Computed values

| formula | space group | case | method | result |
|---|---|---|---|---|
| AgBSe2 | I-42d | (101) surface, ending in Se over B and, on the other side, ending in Ag over Se | r2SCAN | average surface formation energy 0.30 J/m^2; energy of the lowest unoccupied surface state below the CBM 0.28 eV; mean tensile surface stress averaged over in-plane directions 0.5 N/m |
| Ta3W | P4/mmm | (100) surface plane, top layer TaW, then 2 Ta and, on the other side, top layer 2 Ta, then TaW | r2SCAN | average surface formation energy 2.80 J/m^2; mean tensile surface stress averaged over in-plane directions 3.5 N/m |